Calculated properties

Crystal, Space group, Case, Functional, Result
gamma-In2Se3, -, at 300 K, r2SCAN+rVV10, ω at 50% κph accumulation 21 cm^-1; ω at 90% κph accumulation 37 cm^-1
BaCaMgAsP, Cmc21, at 600 K, r2SCAN+rVV10, ω at 50% κph accumulation 46 cm^-1; ω at 90% κph accumulation 160 cm^-1
As2Se2S, C2/m, at 300 K, r2SCAN+rVV10, lattice thermal conductivity 1.4 W/m·K; isotopically pure lattice thermal conductivity 1.4 W/m·K; κph with boundary scattering for 100 nm grains 1.2 W/m·K; lattice thermal diffusivity αL 0.83 mm²/s; volumetric heat capacity at constant volume 1.65 MJ/(m³ K); specific-heat-weighted anharmonic phonon linewidth in percent of frequency 6.2
LaBiSe3, P21/m, -, r2SCAN+rVV10 and r2SCAN, vibrational frequency with the highest IR intensity 84 cm^-1; integrated molar absorption coefficient of the strongest IR band 437 km/mol; IR intensity summed over all modes 2232 km/mol; frequency of the highest polar LO mode 223 cm^-1